Q: What does PBEsol give for tetragonal InAlPt4Hf4Sb2 in I-4, no. 82?
A: The transverse speed of sound in a polycrystal is 2.312 km/s, the elastic Debye temperature is 281.1 K and the hole mass (harmonic mean over directions) is 0.493 m_e.